In3GaSe3S (Pm), sheet, 2 layers by HSE06@PBE → theoretical smallest direct gap 1.878 eV
α-quartz SiO₂(0001) surface (P3₂21), 7.3 Å film by GGA-PBEsol → mean distance to the nearest neighbour 1.588 Å, distance between the film's outermost nuclei 6.443 Å, shortest distance between two atoms 1.524 Å
KCo₂In₉ (P6/mmm), neutral In vacancy (2-fold site), 24-atom cell by r²SCAN → density of states within about 0.4 eV of the Fermi level 0.512 states/eV per atom
VPtNi(001) surface (C2/c), 6.4 Å film by AM05 (remark: doubtful: it includes the strain energy of another functional's geometry) → surface energy 2.31 J/m2
trigonal BaSi₂(11-20) surface, 6.1 Å film by r²SCAN → work function 3.10 eV
CoNiSi2 (Pmc21), (010) surface, 11.7 Å film by GGA-PBE → density of states within about 0.2 eV of the Fermi level 0.512 states/eV per atom
Mg2InGa3O8 (R-3m) by GGA-PBE → electron effective mass 0.27 m_e
MgO (R-3m), O-site P, under -2.4% of biaxial strain in the (111) plane, 1 in 16 by SevenNet-l3i5 (machine-learned potential) → substitution energy 8.28 eV